First-principles data

Ga₄Al₃As₇ (gallium aluminum arsenide) (#8), neutral Al vacancy (V_{Al}) (site 1 of 3), 42-site supercell
functional: DFT-r2SCAN
remark: doubtful
total spin magnetic moment of the cell: 0.184 Bohr magnetons
largest local magnetic moment (spin contribution): 0.048 Bohr magnetons

SnGe₂N₄ (#74), C replacing N (C_{N}) (next to 3 Ge and 1 Sn), 1/16 substitution
functional: DFT-r2SCAN
total spin magnetic moment of the cell: 1 Bohr magnetons
largest local magnetic moment (spin contribution): 0.294 Bohr magnetons

Ga₂AlN₃ (gallium aluminum nitride) (#119), neutral Ga vacancy (V_{Ga}), 30-site supercell
functional: DFT-PBE
total spin magnetic moment of the cell: 3 Bohr magnetons
largest local magnetic moment (spin contribution): 0.233 Bohr magnetons

Al₄In₂NP₅ (#1), neutral Al vacancy (V_{Al}) (site 3 of 4), 24-site supercell
functional: DFT-r2SCAN
remark: doubtful: the moment doesn't fit the electron count, so bands are partly filled on this k-mesh
total spin magnetic moment of the cell: 0.750 Bohr magnetons
largest local magnetic moment (spin contribution): 0.171 Bohr magnetons

GeSi₂N₄ (#6), neutral Si vacancy (V_{Si}) (site 2 of 4), 42-site supercell
functional: DFT-PBEsol
remark: doubtful: the moment doesn't fit the electron count, so bands are partly filled on this k-mesh
total spin magnetic moment of the cell: 3.889 Bohr magnetons
largest local magnetic moment (spin contribution): 0.675 Bohr magnetons

ScCu2InO4 (P-3m1), neutral Cu-on-In antisite, under -1% of biaxial strain in the (0001) plane, 32-atom cell
functional: DFT (LDA)
total spin magnetic moment of the cell: 0.000 Bohr magnetons
largest local magnetic moment (spin contribution): 0.000 Bohr magnetons

Zr2N2ClBr, Bi substituting for Zr (site 1 of 2) in a sheet, 1 in 8
functional: DFT-PBE
remark: doubtful: the moment doesn't fit the electron count, so bands are partly filled on this k-mesh
total spin magnetic moment of the cell: 0.554 Bohr magnetons
largest local magnetic moment (spin contribution): 0.046 Bohr magnetons

CuPt-ordered GaInAs₂, neutral As antisite on the In site (As_{In}), 28-site supercell
functional: DFT-PBEsol
remark: doubtful
total spin magnetic moment of the cell: 0.249 Bohr magnetons
largest local magnetic moment (spin contribution): 0.043 Bohr magnetons

HfS2, neutral Hf vacancy in a sheet, 36-atom cell
functional: DFT-HSE06
remark: doubtful
total spin magnetic moment of the cell: 4 Bohr magnetons

KLaTi₂O₆ (potassium lanthanum titanium oxide) (#123), Hf replacing La (Hf_{La}), 1/4 substitution
functional: WC
remark: doubtful
total spin magnetic moment of the cell: 0.256 Bohr magnetons
largest local magnetic moment (spin contribution): 0.029 Bohr magnetons

Li3AlH6 (R-3), Ge substituting for Al (site 2 of 2), 1 in 4
functional: DFT-PBE
total spin magnetic moment of the cell: 0.980 Bohr magnetons
largest local magnetic moment (spin contribution): 0.074 Bohr magnetons

Zn₂MgS₂Se (#156), neutral Mg vacancy (V_{Mg}), 24-site supercell
functional: DFT-PBE
remark: doubtful: the moment doesn't fit the electron count, so bands are partly filled on this k-mesh
total spin magnetic moment of the cell: 1.288 Bohr magnetons
largest local magnetic moment (spin contribution): 0.144 Bohr magnetons

Ba₂LaRuO₆ (barium lanthanum ruthenium oxide) (#148), Ir replacing Ru (Ir_{Ru}), with 14.3% iridium
functional: DFT-PBEsol
remark: doubtful: the moment doesn't fit the electron count, so bands are partly filled on this k-mesh
total spin magnetic moment of the cell: 15.6 Bohr magnetons
largest local magnetic moment (spin contribution): 1.454 Bohr magnetons

Ga₂In₂SSe₃ (#156), Cd replacing Ga (Cd_{Ga}) (next to 1 Ga and 3 Se), with 25% cadmium
functional: DFT-HSE06
remark: doubtful
total spin magnetic moment of the cell: 0.125 Bohr magnetons
largest local magnetic moment (spin contribution): 0.033 Bohr magnetons

AgCuO (silver copper oxide) (#67), Ni replacing Ag (Ni_{Ag}), 1/8 substitution
functional: DFT-PBE
total spin magnetic moment of the cell: 0.999 Bohr magnetons
largest local magnetic moment (spin contribution): 0.730 Bohr magnetons

YNbO₄ (yttrium niobium oxide) (#4), neutral Nb vacancy (V_{Nb}), 24-site supercell
functional: DFT-PBEsol
total spin magnetic moment of the cell: 1 Bohr magnetons
largest local magnetic moment (spin contribution): 0.492 Bohr magnetons